Computed values

With MS2, we obtain for YPt$_2$Zn (P4/mmm) a density of states within about 0.2 eV of the Fermi level of 0.417 states/eV per atom and a mean Fermi velocity of 6.583 10⁵ m/s.
With DFT-HSE06, we obtain for Zn5Pb (R32) (on the lattice of Ni5Pb) a density of states within about 0.2 eV of the Fermi level of 0.277 states/eV per atom.
With BEEF-vdW, we obtain for LaGa2Ge2 (I4/mmm) (remark: doubtful: it includes the strain energy of another functional's geometry) an energy of formation of -0.38 eV per atom.
Calculations on NaLi$_2$O$_3$ (R32) with MACE-MPA-0 (machine-learned potential) yield an energy of formation of -1.28 eV per atom.
With PBEsol+D3(BJ), we obtain for MgZnCd$_2$Te$_2$Se$_2$ (Cm) a hole mass (harmonic mean over directions) of 0.203 m_e.
With rigid-ion Morse (force field), we obtain for Ba$_2$SiGeO$_6$ (P2$_1$) a shear modulus (Hill average) of 18.79 GPa, a Young's modulus (Hill average) of 48.14 GPa, a Poisson's ratio (Hill average) of 0.281, a longitudinal speed of sound in a polycrystal of 3.667 km/s, a transverse speed of sound in a polycrystal of 2.025 km/s and an elastic Debye temperature of 260.8 K.
Calculations on NbMo$_4$Pt$_2$Al (P-4m2) with r2SCAN+SOC yield a theoretical band gap of 0.00 eV.
With DFT-PBEsol, we obtain for AlBAs$_2$ (P-4m2) (+1.6% [001] uniaxial strain, lateral dimensions fixed) a theoretical smallest direct gap of 0.649 eV.
With DFT-HSE06, we obtain for BaTe3 (Cmcm) a theoretical band gap of 0.54 eV.
Calculations on BaCaGeS4 (P21/m) with AM05 yield a theoretical band gap of 2.39 eV.
With DFT-r2SCAN, we obtain for LuScTi$_4$Co$_6$ (I4/mmm) (at 2.5 GPa) a net moment of 0.35 μB per atom.
With r2SCAN+rVV10, we obtain for Nb3CoMo4 (P4/mmm) a volume of 15.8 Å³ per atom.
With DFT-r2SCAN, we obtain for Ta$_4$GeP$_3$ (C2) an energy of formation of -0.76 eV per atom.
Calculations on Nb$_2$Ru (P-3m1) with optB88-vdW yield a volume of 16.6 Å³ per atom.
Calculations on W$_2$InGaO$_8$ (Imm2) with DFT-PBEsol yield a volume of 11.3 Å³ per atom.
With DFT-HSE06, we obtain for ZrRh2Cu (P4/mmm) a bulk modulus of 197 GPa.